{"compound": "hexagonal Sc₃Pd₂Zn₃Si", "space_group": "P-62m", "method": "HSE06", "V/N [A^3/atom]": 17.2}
{"compound": "rhombohedral CaZn₃S₂Se₂", "space_group": "R3m", "method": "MACE-MPA-0+D3(BJ) (machine-learned potential)", "formation energy from the elements [eV per atom]": -0.96}
{"compound": "tetragonal YMoPb", "space_group": "P4/nmm", "system": "constrained to the YMoGe lattice", "method": "PBEsol", "average DOS within approximately ±0.2 eV of the Fermi level [states/eV per atom]": 0.807}
{"compound": "rhombohedral RbAuF₆", "space_group": "R-3", "method": "r2SCAN+D3(BJ)-ATM", "calculated minimum direct band gap [eV]": 2.863}